Computed values

WC gives the (010) surface of Be2Zn3SSe4 (Cm) (7.6 Å film) a calculated E_g of 2.57 eV.
r2SCAN predicts that Ta7Mo (C2/m) has a near-Fermi-level density of states (DOS, window half-width ≈ 0.4 eV) of 1.159 states/eV per atom.
rVV10 gives selenium-site carbon (3-fold site) in laitakarite (Bi4Se3) (R-3m) (1 of 12 replaced) (remark: doubtful: the moment doesn't fit the electron count, so bands are partly filled on this k-mesh) a net spin magnetic moment per cell of 0.884 Bohr magnetons and a highest spin moment of any atom of 0.193 Bohr magnetons.
r2SCAN+rVV10 predicts that CrF6MgRb (P312) has a highest spin moment of any atom of 2.551 Bohr magnetons.
r2SCAN predicts that nickel-site silver in Al3Ni2Rh (P4/mmm) (1 of 8 replaced) has a substitutional energy of 1.70 eV.
PBEsol gives RbCuTe3 (C2/c) a near-Fermi-level density of states (DOS, window half-width ≈ 0.4 eV) of 0.384 states/eV per atom.
r2SCAN predicts that Al2CdCu4Te8Zn (Amm2) has a volume of 27.8 Å3/atom.
MACE-MPA-0 (machine-learned potential) gives HfNbCSn (P63mc) a bulk elastic modulus of 177 GPa.
r2SCAN gives Hf2VTa6C6 (Immm) a near-Fermi-level density of states (DOS, window half-width ≈ 0.4 eV) of 0.349 states/eV per atom, a spin polarisation in the vicinity of the Fermi level of -0.06 %, a highest spin moment of any atom of 0.879 Bohr magnetons and an alloy formation enthalpy from the Immm parent compounds HfTa2C2 and VTa2C2 of 34.30 meV atom⁻¹.
PBEsol gives cobalt-site aluminum in CsCl-type CoSc (1 of 16 replaced) (remark: doubtful) a substitutional energy of 0.18 eV.
r2SCAN+D3(BJ) predicts that the (11-20) surface of Mg2Cd2S3Te (P3m1) (8.4 Å film) has an electron affinity χ of 3.50 eV.
r2SCAN+D3(BJ)-ATM predicts that BaCuGa3 (I4mm) has a volume of 21.0 Å3/atom.
PBEsol predicts that a neutral selenium-on-tellurium antisite (site 4 of 5) in SeTe5Zn6 (Cm) (relative to the pure elements, supercell of 36 atoms) has a defect formation energy of -0.41 eV.
r2SCAN-L gives lanthanum-site yttrium (6-fold site) in La4O12Ti3 (R-3) (1 of 12 replaced) (remark: doubtful: it includes the strain energy of another functional's geometry) a substitutional energy of 0.26 eV.
HISS+SOC predicts that the (110) surface of CsZnInP2 (C2/m) (11.9 Å film) (remark: doubtful: it includes the strain energy of another functional's geometry) has a surface energy σ of 0.52 J/m^2.
rSCAN gives Mg3Al2Se6 (R3) a calculated largest gap near E_F of 2.697 eV and a calculated highest occupied to lowest unoccupied eigenvalue gap of 2.697 eV.